DFT results

Formula & Space group & Case & Functional & Remark & Result \\
\hline
Mg2AgAlTe4 & I-42m & -0.5% biaxial strain in the (100) plane & BEEF-vdW & - & hole mass (harmonic mean over directions) 0.429 m_e; energy relative to the unstrained cell 0.143 meV/atom; mean in-plane stress, positive in tension -0.203 GPa \\
Al1 B4 N3 P2 & Fmm2, orthorhombic & - & r2SCAN+rVV10 & doubtful & hole mass (harmonic mean over directions) 0.751 m_e \\